Simulation summary

* NbMoCr2C2 (No. 99): PET-OMat-S (machine-learned potential) volume 11.4 Å³/atom
* cotunnite HfO2 (Pnma), Ru substituting for Hf, 1 in 8: HSE06 hybrid DFT (remark: doubtful: differences from other cells or methods may come from unequal k-meshes, smearings or other settings) largest spin moment on one atom 1.320 μB
* KLaSSe(11-20) slab (No. 160), 8.6 Å thick layer: GGA-PBEsol calculated band gap 2.36 eV
* BaSrPtGe (No. 160): HSE12s calculated band gap 0.00 eV
* stannite-type Cu2CdGeTe4, Cd-site Lu (Lu_Cd), substitution level 1/4: GGA-PBEsol substitution energy -0.90 eV
* V5Sn (Cmmm), (100) surface, 4.3 Å film: HSE06 hybrid DFT density of states within about 0.2 eV of the Fermi level 0.827 states/eV per atom
* KCuTe (No. 194): HSE06 hybrid DFT calculated smallest direct gap 1.598 eV
* TiTaMoRh (No. 216), Mo-site Fe (Fe_Mo), substitution level 1/8: TASK density of states within about 0.4 eV of the Fermi level 0.498 states/eV per atom, spin polarisation near the Fermi level 3.89 %
* InGaPSb (Cm), (010) surface, 6.3 Å film: PBEsol+D3 ionization energy 4.94 eV
* W2SSeTe2 (No. 156), Se-site Bi (Bi_Se), substitution level 1/4: r²SCAN+rVV10 substitution energy 2.44 eV
* TiTa2W2Mo4(100) slab (No. 12), 12.8 Å thick layer: BEEF-vdW work function 4.46 eV
* Zr2TiNbN4 (No. 99): MACE-MPA-0 (machine-learned potential) bulk modulus 264 GPa
* Ba2YAg3Bi4 (No. 115), neutral H interstitial (H_i), supercell of 30 atoms: HSE03 density of states within about 0.4 eV of the Fermi level 0.275 states/eV per atom
* L12 VPd3, vanadium-site Zr (Zr_V), substitution level 1/8: r2SCAN meta-GGA (remark: not the ground state; doubtful) substitution energy -2.69 eV
* Ag2Cd2Ga2TeSe5 (No. 1): r2SCAN meta-GGA (remark: doubtful) hole mass (harmonic mean over directions) 0.211 m_e
* CrP2, slab cut parallel to the (100) plane, ca. 7 Å thick: DFT-LDA work function 4.88 eV